Computed values

When NaAlSnTe3Se (P1) is calculated with GGA-PBEsol, the speed of sound (longitudinal, polycrystalline) is 2.323 km s⁻¹, the S-wave velocity of the polycrystalline material is 1.206 km s⁻¹ and the Θ_D (elastic) is 124.1 K.
When diindium pentatelluride (I4/m, No. 87) is calculated with WC, the calculated E_g (direct) is 1.079 eV.
When ε-nickel nitride is calculated with WC, the electronic DOS in a window of about ±0.2 eV centered on the Fermi energy is 0.610 states/eV per atom.
When LiZrPtIn (F-43m) (+2% biaxial strain in the (001) plane) is calculated with vdW-DF3-opt2, the calculated E_g (direct) is 1.417 eV.